Simulation summary

monoclinic tantalum triselenide (TaSe3) [P21/m], 300 K by r2SCAN+rVV10 => median free path (heat carriers) 61 nm, median speed (heat carriers) 1.8 km/s, median lifetime (heat carriers) 33 ps
molybdenum (Mo), Mo 3d5/2 photoelectron line by HSE06 hybrid DFT => binding energy from the Fermi level 227.05 eV